{"formula": "low-density amorphous InGaZnO4 (5.24 g/cm³)", "case": "H atom (neighbours Ga at 1.57 Å (which has 3 O); nearest O at 2.75 and 2.81 Å) at an O vacancy holding one H (charge 0; as H on metal; the missing O was bonded to 2 Ga and 2 Zn; nearest metals Ga at 1.7 Å, Zn at 2.5 Å, Ga at 2.9 Å, In at 3.3 Å and Zn at 3.5 Å)", "xc": "HSE06 on r²SCAN geometries", "remark": "a learned potential made the glass; this form is never the stable one in HSE06", "net s spin on the atom (in its PAW sphere) [electrons]": 0.003}